Computed values

PtZrLaH [P4/nmm, tetragonal] by r2SCAN meta-GGA => density 8.82 g/cm³, cohesive energy 5.21 eV/atom, states at Fermi level 0.796 per eV per atom
InIrLu [Pnma, orthorhombic] by r2SCAN meta-GGA => density 13.06 g/cm³, energy above competing phases -21 meV/atom, cohesive energy 5.41 eV/atom, states at Fermi level 0.40 per eV per atom
Rh$_2$Th [P6$_3$/mmc, hexagonal] by DFT (PBE) => density 12.60 g/cm³, energy above competing phases 12 meV/atom, cohesive energy 6.71 eV/atom, states at Fermi level 0.24 per eV per atom
ilmenite silver antimonate by r2SCAN meta-GGA => density 6.67 g/cm³, energy above competing phases 19 meV/atom, cohesive energy 3.92 eV/atom
GaScTe$_3$ [P6$_3$/mcm, hexagonal] by r2SCAN meta-GGA => density 4.45 g/cm³, energy above competing phases 134 meV/atom, cohesive energy 3.54 eV/atom
GaBiS$_3$ [Ama2, orthorhombic] by optB86b-vdW => density 4.85 g/cm³, energy above competing phases 39 meV/atom
double perovskite TiZnNd$_2$O$_6$ by r2SCAN meta-GGA => density 6.85 g/cm³, energy above competing phases 0 meV/atom
NiFeDySi$_2$ [I$\bar{4}$m2, tetragonal] by r2SCAN meta-GGA => density 7.39 g/cm³, energy above competing phases 10 meV/atom, states at Fermi level 0.55 per eV per atom
Zn$_3$S$_2$Cl$_2$ [Cm, monoclinic] by r2SCAN meta-GGA => density 3.47 g/cm³, cohesive energy 2.94 eV/atom
sodium silicide [C2/c, monoclinic] by r2SCAN meta-GGA => density 1.79 g/cm³, energy above competing phases -62 meV/atom, cohesive energy 2.94 eV/atom
yttrium oxybromide [Pmmn, orthorhombic] by r2SCAN meta-GGA => density 4.15 g/cm³, energy above competing phases 62 meV/atom, cohesive energy 5.93 eV/atom
Rh$_3$Sc$_2$Si$_5$ [C2/c, monoclinic] by r2SCAN meta-GGA => density 5.82 g/cm³, energy above competing phases 12 meV/atom, cohesive energy 5.69 eV/atom, states at Fermi level 0.34 per eV per atom
Cu3Au-type Pt$_3$Sc by r²SCAN+rVV10 => density 16.82 g/cm³, cohesive energy 6.76 eV/atom, states at Fermi level 0.72 per eV per atom
SiGeO$_4$ zeolite of ITW topology containing 1 CF$_2$ bridges by r²SCAN-D4 => density 2.63 g/cm³
AcThB2C2 [P-1] by r2SCAN meta-GGA => density 8.29 g/cm³, energy above competing phases 30 meV/atom, cohesive energy 6.62 eV/atom, states at Fermi level 0.34 per eV per atom
β-B2O3 [Cmc21] by r2SCAN meta-GGA => density 3.10 g/cm³, energy above competing phases 11 meV/atom, cohesive energy 6.71 eV/atom [observed: density 3.11 g/cm³ (B2O3-II); B2O3 (phase not stated): cohesive energy 6.467 eV per atom (heats of formation)]
Cu$_4$La$_3$Ge$_4$ [Immm, orthorhombic] by r2SCAN meta-GGA => density 7.18 g/cm³, energy above competing phases -3 meV/atom, cohesive energy 4.58 eV/atom, states at Fermi level 0.38 per eV per atom
RhScSi [Pnma, orthorhombic] by r2SCAN meta-GGA => density 6.12 g/cm³, energy above competing phases -78 meV/atom, cohesive energy 5.89 eV/atom, states at Fermi level 0.35 per eV per atom
Pb$_2$CaO$_2$Br$_2$ [C2/m, monoclinic] by rev-vdW-DF2 => density 6.31 g/cm³, energy above competing phases 1 meV/atom
PaOS [P4/nmm] by DFT (PBE) => density 9.41 g/cm³, energy above competing phases -74 meV/atom, cohesive energy 7.05 eV/atom, states at Fermi level 1.14 per eV per atom [observed: density 9.44 g/cm³ (X-ray)]
BeCuSeI [P$\bar{4}$m2, tetragonal] by r²SCAN+rVV10 => density 5.33 g/cm³, energy above competing phases 165 meV/atom, cohesive energy 3.45 eV/atom
PrCo2P2 [I4/mmm] by r2SCAN meta-GGA => density 6.91 g/cm³, energy above competing phases 1 meV/atom, states at Fermi level 0.47 per eV per atom
BaCa$_3$Hf$_2$O$_9$ [Pmc2$_1$, orthorhombic] by r2SCAN meta-GGA => density 5.90 g/cm³, energy above competing phases 67 meV/atom, cohesive energy 6.34 eV/atom
SnHfGeS$_6$ [P312, trigonal] by r²SCAN+rVV10 => density 4.65 g/cm³, energy above competing phases 122 meV/atom, cohesive energy 4.42 eV/atom
Ba2Si [Cmcm] by DFT (PBE) => density 4.04 g/cm³, cohesive energy 3.02 eV/atom, states at Fermi level 0.70 per eV per atom
CaCeBi2O6 [P-1] by r2SCAN meta-GGA => density 7.61 g/cm³, cohesive energy 5.12 eV/atom
ordered Hf$_{0.5}$Zr$_{0.5}$O [Cm, monoclinic] by r2SCAN meta-GGA => density 9.87 g/cm³, energy above competing phases 29 meV/atom, cohesive energy 7.29 eV/atom, states at Fermi level 0.02 per eV per atom
WSi [P4/nmm, tetragonal] by DFT (PBE) => density 12.35 g/cm³, energy above competing phases -4 meV/atom, cohesive energy 6.73 eV/atom, states at Fermi level 0.21 per eV per atom
calcite-type scandium borate by r2SCAN meta-GGA => density 3.44 g/cm³, energy above competing phases -18 meV/atom, cohesive energy 7.02 eV/atom [observed: density 3.45 g/cm³ (calcite type)]
lithium yttrium iodide [C2/m, monoclinic] by r²SCAN+rVV10 => density 4.37 g/cm³, energy above competing phases 16 meV/atom, cohesive energy 3.23 eV/atom
BaNaH$_3$ [Pm$\bar{3}$m, cubic] by r2SCAN meta-GGA => density 3.54 g/cm³, cohesive energy 2.49 eV/atom
tetragonal zirconium dioxide by r2SCAN meta-GGA => density 6.04 g/cm³, energy above competing phases 27 meV/atom, cohesive energy 7.51 eV/atom [observed: density 6.078 g/cm³ (tetragonal, powder, X-ray density, XRD); ZrO2 (monoclinic, P21/c): cohesive energy 7.63 eV per atom (atomization enthalpy at 298 K, thermochemical cycle)]